DFT results

compound; case; theory; remark; result
bare W(110) slab; "HfCl4 adsorbed on a full inhibitor layer of butanethiol (bound by BuSH → C4H9* + S* + ½ H2; 2.7 per nm²), 1.48 nm² cell"; transition-state theory on rev-vdW-DF2//r2SCAN+rVV10; "not checked against measurements; with estimated vibrations"; "Ea(molecular desorption, 250 °C) in the Arrhenius rate law 0.41 eV; log10 of the molecular desorption rate constant in s⁻¹ at 150 °C 11.6; log10 of the molecular desorption rate constant in s⁻¹ at 250 °C 12.6"
amorphous Si3N4 film surface with NH2 and NH site densities of 4.3 and 4.3 nm⁻², respectively; "MoO2Cl2 adsorbed on a full inhibitor layer of butylamine (bound by BuNH2 → C4H11N*; 1.7 per nm²), 1.16 nm² cell"; transition-state theory on rev-vdW-DF2//r2SCAN+rVV10; "not checked against measurements; one patch of a glass that a learned potential made; the slab has a lower form; with estimated vibrations"; "Ea(molecular desorption, 400 °C) in the Arrhenius rate law 1.55 eV; log10 of the molecular desorption rate constant in s⁻¹ at 250 °C 2.0; log10 of the molecular desorption rate constant in s⁻¹ at 400 °C 5.3; log10 of the molecular desorption rate constant in s⁻¹ at 550 °C 7.4"